First-principles data

| Compound | Space group | System | Theory | Remark | Result |
|---|---|---|---|---|---|
| alpha-quartz SiO2 | P3221 | C on O's site, charge -1, spin 1/2, about C1 symmetry, nucleus: O with 2 Si at 1.59 to 1.65 Å, 2.82 Å from the atom with the most spin | PBEsol on HSE06 geometries | - | Fermi contact hyperfine coupling a_iso of ¹⁷O -14.9 MHz; ¹⁷O dipolar hyperfine coupling T (A∥ = a_iso + 2T) -4.07 MHz; C_Q(¹⁷O) -4.75 MHz; site spin magnetisation (Voronoi-cell integration) 0.028 electrons |
| monoclinic HfO2 | #14 | F_O–Al_Hf pair, charge +1, spin 1/2, on the O site with 3 Hf at a mean 2.08 Å, about C1 symmetry, nucleus: O with 1 Al at 1.94 Å and 3 Hf at 2.23 to 2.67 Å, 2.4 Å from the atom with the most spin | r²SCAN on HSE06 geometries | a lower, rearranged state exists; in a test radical the isotropic part was over 25% off the all-electron value | Fermi contact hyperfine coupling a_iso of ¹⁷O -37.7 MHz; ¹⁷O dipolar hyperfine coupling T (A∥ = a_iso + 2T) -30.8 MHz |